Calculated properties

Co2AsTe2 in P63/mmc
functional: r²SCAN+rVV10
ε2 at 0.5 eV excluding the intraband (Drude) term: 22
ε2 at 0.75 eV excluding the intraband (Drude) term: 38
ε2 at 1 eV excluding the intraband (Drude) term: 31
ε2 at 1.25 eV excluding the intraband (Drude) term: 26
ε2 at 1.5 eV excluding the intraband (Drude) term: 33
ε2 at 2 eV excluding the intraband (Drude) term: 16